[PBEsol+D3(BJ)] barium hydride nitride [R3m], N-site P, 1 out of 7 (remark: doubtful: it includes the strain energy of another functional's geometry): substitution energy E_sub = -0.03 eV
[PBEsol] palmierite-type strontium orthovanadate, Sr-site Lu (10-fold site), 1 out of 6: substitution energy E_sub = 1.10 eV
[HSE06] LaSbP2 [Cm], La-site Ba, 1 out of 9 (remark: doubtful: it includes the strain energy of another functional's geometry): substitution energy E_sub = 1.99 eV
[PBEsol] Co2AgCu [I4/mmm], Cu-site Au, 1 out of 9: substitution energy E_sub = 0.17 eV